crystal, space group, case, functional, V/N [Å3/atom]
AlY2LuO6, No. 156, -, r2SCAN, 12.3
HgZnS2, No. 31, -, LDA, 21.3
Al3PAsSb, No. 20, -, AM05, 24.0
AlGaTeSe2, No. 8, -, LDA, 24.4
ScTiP2, No. 166, at 15 GPa, r2SCAN+D3(BJ), 15.1
K3NaS4O10, No. 6, -, MACE-MPA-0+D3(BJ) (machine-learned potential), 16.8
Au3Ag2In, P-6m2, -, PBEsol, 17.7
Sr2AuAs, No. 166, -, PBEsol, 30.8
Ga6Se5S, No. 156, -, LDA, 23.0
AlInO3, No. 194, -, r2SCAN, 11.8
Rb3AlH6, No. 225, -, PET-OMat-S (machine-learned potential), 17.6
Li5CuO4, No. 12, "biaxial ε_∥ = -0.5%, (100) plane", HSE06, 9.3